r2SCAN+D4 run on 1T-titanium disulphide finished: magnetic moment = 0.00 μB per atom